{"compound": "diamond cubic Si", "space_group": "No. 227", "system": "substitutional Al atom adjacent to a substitutional Al atom (Al_Si–Al_Si), charge -1, spin 1/2, about D3d symmetry, nucleus: Si with 4 Si at 2.36 Å, 4.37 Å from the atom with the most spin, mean of 6 alike", "method": "PBEsol on HSE06 geometries", "Voronoi spin population of the atom [electrons]": 0.001}
{"compound": "4H-SiC", "system": "In substituting for Si (In_Si), 4H polytype, charge 0, spin 1/2, on the hexagonal site of Si, about C1 symmetry, nucleus: Si with 4 C at 1.86 to 1.90 Å, 1.86 Å from the atom with the most spin", "method": "HSE06", "Voronoi spin population of the atom [electrons]": 0.009, "s-orbital spin population in the atom's PAW sphere [electrons]": -0.003, "integrated p spin density inside the atomic PAW sphere [electrons]": 0.001, "d-orbital spin population in the atom's PAW sphere [electrons]": 0.011}
{"compound": "monoclinic HfO2", "space_group": "P21/c", "system": "Ti on Hf's site, charge +1, spin 1/2, about C1 symmetry, nucleus: Hf with 7 O at 2.03 to 2.27 Å, 2.27 Å from the atom with the most spin", "method": "r²SCAN on HSE06 geometries", "Voronoi spin population of the atom [electrons]": -0.011}
{"compound": "α-quartz SiO2", "space_group": "No. 154", "system": "F substituting for O adjacent to B substituting for Si (F_O–B_Si), charge -1, spin 1/2, about C1 symmetry, nucleus: Si with 3 O at 1.65 Å, with the most spin", "method": "DD-PBE0 on HSE06 geometries", "remark": "this charge is never the stable one", "Voronoi spin population of the atom [electrons]": 0.644}
{"compound": "zinc-blende SiGe", "space_group": "No. 216", "system": "vacancy on the Si sublattice adjacent to B substituting for Ge (V_Si–B_Ge), an ordered alloy, charge 0, spin 1/2, about Cs symmetry, nucleus: Si with 4 Ge at 2.40 to 2.41 Å, 2.4 Å from the atom with the most spin, mean of 2 alike", "method": "HSE06", "Voronoi spin population of the atom [electrons]": 0.044, "s-orbital spin population in the atom's PAW sphere [electrons]": 0.001, "integrated p spin density inside the atomic PAW sphere [electrons]": 0.009, "d-orbital spin population in the atom's PAW sphere [electrons]": 0.004}
{"compound": "HfZrO4", "space_group": "No. 7", "system": "Cu substituting for Hf (Cu_Hf), polar orthorhombic phase, Hf and Zr in alternate (001) planes, charge 0, spin 3/2, about C1 symmetry, nucleus: Cu with 6 O at 1.96 to 2.17 Å, part of the defect and with the most spin", "method": "r²SCAN on HSE06 geometries", "remark": "a lower, rearranged state exists", "Voronoi spin population of the atom [electrons]": 0.971}
{"compound": "β-Si3N4", "system": "H interstitial defect (H_i), charge 0, spin 1/2, about C3h symmetry, nucleus: Si with 4 N at 1.73 to 1.74 Å, 3.96 Å from the atom with the most spin, mean of 6 alike", "method": "HSE06", "remark": "this charge is never the stable one", "Voronoi spin population of the atom [electrons]": 0.000}
{"compound": "sinoite (Si2N2O)", "system": "vacancy on the N sublattice (V_N), charge 0, spin 1/2, about C1 symmetry, nucleus: Si with 1 O at 1.63 Å and 2 N at 1.72 to 1.75 Å, 3.22 Å from the atom with the most spin", "method": "PBEsol on HSE06 geometries", "remark": "a lower, rearranged state exists; the state is in doubt", "Voronoi spin population of the atom [electrons]": 0.166}
{"compound": "wurtzite GaN", "space_group": "P63mc", "system": "Pt on Ga's site, charge 0, spin 3/2, about C3v symmetry, nucleus: Pt with 4 N at 2.09 to 2.10 Å, part of the defect and with the most spin", "method": "DD-PBE0 on HSE06 geometries", "Voronoi spin population of the atom [electrons]": 1.528}
{"compound": "HfSiO4", "space_group": "No. 141", "system": "vacancy on the Hf sublattice (V_Hf), charge +2, spin 1, about C2 symmetry, nucleus: Si with 4 O at 1.57 to 1.72 Å, 3.37 Å from the atom with the most spin, mean of 2 alike", "method": "HSE06", "remark": "the state is in doubt", "Voronoi spin population of the atom [electrons]": 0.000}
{"compound": "rutile TiO2", "space_group": "No. 136", "system": "F substituting for O (F_O), charge 0, spin 1/2, about Cs symmetry, nucleus: Ti with 6 O at 1.88 to 2.01 Å, 2.84 Å from the atom with the most spin", "method": "DD-PBE0 on HSE06 geometries", "Voronoi spin population of the atom [electrons]": 0.148}